Calculated properties

## Nb3Ge (space group Pm-3m)
vdW-DF-C09 results
remark: doubtful: it includes the strain energy of another functional's geometry
heat of formation: -0.2 eV atom⁻¹

## TiRh2Mn (space group Fm-3m)
RPA@PBEsol results
remark: doubtful: it includes the strain energy of another functional's geometry
heat of formation: -0.7 eV atom⁻¹

## Sr2LaNbO6 (space group C2/m)
HSE06 results
heat of formation: -3.2 eV atom⁻¹

## W2TiCN2 (space group P3m1)
r2SCAN+rVV10 results
heat of formation: -0.7 eV atom⁻¹

## Pb2HgBr4 (space group C2/m)
PBEsol results
heat of formation: -0.8 eV atom⁻¹

## Al7As4Sb3 (space group R3m)
AM05 results
remark: doubtful: it includes the strain energy of another functional's geometry
heat of formation: -0.2 eV atom⁻¹

## Sn3Ni4Cu2Sb3 (space group R32)
PBEsol results
heat of formation: -0.2 eV atom⁻¹

## Ga2AgLiTe4 (space group I-4)
r2SCAN+SOC results
heat of formation: -0.5 eV atom⁻¹

## Au2HgGeS2Te2 (space group C2)
optB88-vdW results
heat of formation: -0.2 eV atom⁻¹

## SnZn2Te4 (space group I-4)
SevenNet-l3i5+D3(BJ) (machine-learned potential) results
heat of formation: -0.3 eV atom⁻¹

## In5AlGa2N8 (space group Cm)
PET-OMAD-S (machine-learned potential) results
heat of formation: -0.3 eV atom⁻¹

## CaAuF5 (space group P-1)
SevenNet-0 (machine-learned potential) results
heat of formation: -2.2 eV atom⁻¹

## CuAg4In3 (space group P-6m2)
MS-B86bl results
remark: doubtful: it includes the strain energy of another functional's geometry
heat of formation: 0.1 eV atom⁻¹

## PbSn3 (space group Pm-3m)
PET-OMAD-S (machine-learned potential) results
heat of formation: 0.0 eV atom⁻¹

## CsK2I3 (space group P-3m1)
PET-OMAD-S (machine-learned potential) results
heat of formation: -1.6 eV atom⁻¹

## HgCd3S2Te2 (space group R3m)
r2SCAN results
heat of formation: -0.5 eV atom⁻¹